Computed values

Crystal & Space group & Case & Method & Remark & Result \\
\hline
InAl$_3$N$_3$As & Pm, no. 6 & - & AM05 & - & density of states within about 0.2 eV of the Fermi level 0.067 states/eV per atom \\
rhodium & R-3m, no. 166 & - & r2SCAN & - & density of states within about 0.2 eV of the Fermi level 1.474 states/eV per atom; mean Fermi velocity 4.116 10⁵ m/s \\
Ti-Ir-Ag-In compound Ti$_3$IrAgIn$_3$ & P-6, no. 174 & - & r²SCAN+SOC & doubtful: the average over energy may be far from the value at the Fermi level itself, and can even change the other way & density of states within about 0.2 eV of the Fermi level 0.724 states/eV per atom \\
Ti-Ta-Ni compound Ti$_2$TaNi & P4/mmm, no. 123 & - & WC & - & density of states within about 0.2 eV of the Fermi level 0.899 states/eV per atom; mean Fermi velocity 2.405 10⁵ m/s \\
ordered HfIn$_{0.5}$Ga$_{0.5}$ & P4/mmm, no. 123 & - & PBEsol & - & density of states within about 0.2 eV of the Fermi level 0.668 states/eV per atom; shear modulus (Hill average) 56.63 GPa; Young's modulus (Hill average) 145.8 GPa; elastic constant C11 194.0 GPa; elastic constant C12 71.54 GPa; elastic constant C13 79.08 GPa \\
Nb-Mo compound NbMo$_3$ & Fm-3m, no. 225 & - & r²SCAN+rVV10 & - & density of states within about 0.2 eV of the Fermi level 0.503 states/eV per atom; mean Fermi velocity 7.129 10⁵ m/s \\
PtAlGe & F-43m & - & PBEsol & - & density of states within about 0.2 eV of the Fermi level 0.339 states/eV per atom; mean Fermi velocity 8.979 10⁵ m/s; shear modulus (Hill average) 32.15 GPa; Young's modulus (Hill average) 89.43 GPa; elastic constant C11 167.8 GPa; elastic constant C12 120.9 GPa \\
Sr-Pd-Pt-Pb compound Sr$_2$PdPtPb$_6$ & Amm2, no. 38 & same cell size and shape as Sr$_2$PdPtSn$_6$ & r2SCAN & - & density of states within about 0.2 eV of the Fermi level 0.337 states/eV per atom \\
Mo$_2$GaC (molybdenum gallium carbide) & P-6m2, no. 187 & - & HSE06 & - & density of states within about 0.2 eV of the Fermi level 0.385 states/eV per atom; mean Fermi velocity 5.209 10⁵ m/s \\
3R-niobium disulfide & - & +1.5% [11-20]/[1-100] shear strain & GFN1-xTB (tight binding) & - & density of states within about 0.2 eV of the Fermi level 1.401 states/eV per atom; mean Fermi velocity 1.161 10⁵ m/s; energy relative to the unstrained cell 0.375 meV/atom; shear stress 0.492 GPa \\
Ag$_2$MnPbTe$_4$ (silver manganese lead telluride) & I-42m, no. 121 & same cell size and shape as Ag$_2$HgPbTe$_4$ & PBEsol & - & density of states within about 0.2 eV of the Fermi level 0.481 states/eV per atom; spin polarisation near the Fermi level 40.85 %; largest spin moment on one atom 3.727 μB \\
CaY$_2$SnC (calcium yttrium tin carbide) & P4/mmm, no. 123 & - & PBEsol & - & density of states within about 0.2 eV of the Fermi level 0.130 states/eV per atom; shear modulus (Hill average) 63.23 GPa; Young's modulus (Hill average) 148.3 GPa; elastic constant C11 179.6 GPa; elastic constant C12 33.62 GPa; elastic constant C13 25.65 GPa \\